First-principles data

| Formula | Symmetry | System | Theory | Remark | Result |
|---|---|---|---|---|---|
| P21/c monoclinic phase of Hf0.5Zr0.5O2 with Si dopants occupying 6.25% of cation sites | - | epitaxially strained to the (001) plane of the polar phase at -1% biaxial strain, in its own lowest-energy orientation, single Hf15Zr15Si2O64 SQS | r²SCAN+rVV10 | the monoclinic phase is strongly distorted | effective coordination number of Si 4.4; mean bond length of Si 1.716 Å; effective coordination number of Hf 6.5; mean bond length of Hf 2.115 Å; effective coordination number of Zr 6.4; mean bond length of Zr 2.128 Å |
| diamond cubic Si | Fd-3m | Al on Si's site next to interstitial Ni, charge 0, spin 1/2, about Cs symmetry, nucleus: Ni with 5 Si at 2.31 to 2.38 Å and 1 Al at 2.36 Å, part of the defect and with the most spin | PBEsol on HSE06 geometries | - | net spin on the atom (in its Voronoi cell) 0.159 electrons |
| rutile-phase TiO2 with 1 substitutional Hf on the Ti sublattice per 8-formula-unit supercell | - | (101) film coherently strained to MoO2, space group P1, axes of the ideal rutile cell, single domain at 0 K and constant strain | GGA-PBEsol | the same calculation in r2SCAN+rVV10 missed its lab check; for one orientation of the dopants; the cell is polar, so this may be a frozen ferroelectric's response; undoped rutile TiO2 comes out much too soft | permittivity between fields of ±1 MV/cm (normal to the film) 164; polarization induced by 1 MV/cm (normal to the film, in the stiffer sense) 13.31 μC/cm²; energy density stored at 1 MV/cm (normal to the film, in the stiffer sense) 6.50 J/cm³ |
| La-doped wurtzite Al0.67Sc0.33N with La on 8.33% of cation sites | - | (0001) film, εxx = εyy = -3%, single SQS cell (Al28Sc16La4N48) | r²SCAN+rVV10 | - | mean Bader charge of Al 2.49 e; mean Bader charge of Sc 1.86 e; mean Bader charge of La 1.78 e; mean Bader charge of N -2.22 e |